Simulation summary

AlCoCuTa (No. 216) | r2SCAN+rVV10 | enthalpy of formation: -0.25 eV per atom
Ag6AuCu3 (No. 5) | MACE-MPA-0 (machine-learned potential) | enthalpy of formation: 0.07 eV per atom
orthorhombic AgInS2 | r²SCAN | enthalpy of formation: -0.58 eV per atom
CaHf2Ir2 (I4/mmm) | HSE (remark: doubtful: it includes the strain energy of another functional's geometry) | enthalpy of formation: -0.82 eV per atom
Be2HgS4Zn (No. 8) | MACE-MPA-0 (machine-learned potential) | enthalpy of formation: -0.66 eV per atom
Ni5AgAu2In16 (I222) | r²SCAN | enthalpy of formation: -0.13 eV per atom
As4Ga4InSb (No. 8) | GGA-PBEsol | enthalpy of formation: -0.24 eV per atom
NiSe (No. 166) | r²SCAN (remark: doubtful: it includes the strain energy of another functional's geometry) | enthalpy of formation: -0.30 eV per atom; vs experimental value: NiSe (phase not stated): formation enthalpy -14.1 kcal/mol, or -0.306 eV/atom (298 K)
HfSe6TiZr (No. 149) | vdW-DF-cx (remark: doubtful: it includes the strain energy of another functional's geometry) | enthalpy of formation: -1.33 eV per atom
Fe6PtPdNi4 (P4mm) | GGA-PBEsol | enthalpy of formation: -0.04 eV per atom
Cu3Mg3Y (No. 176) | SOGGA (remark: doubtful: it includes the strain energy of another functional's geometry) | enthalpy of formation: -0.08 eV per atom
SrRh2Zn2 (I4/mmm) | r2SCAN+D3(BJ)-ATM | enthalpy of formation: -0.34 eV per atom
InIr4Y5 (No. 123) | GGA-PBEsol | enthalpy of formation: -0.71 eV per atom
AuNi3Sn3 (No. 8) | r²SCAN | enthalpy of formation: -0.12 eV per atom
Fe2Mg (No. 194) | HSE (remark: doubtful: it includes the strain energy of another functional's geometry) | enthalpy of formation: 0.15 eV per atom
Sn7GeTe8 (Cm) | MACE-MPA-0 (machine-learned potential) (remark: doubtful: it includes the strain energy of another functional's geometry) | enthalpy of formation: -0.25 eV per atom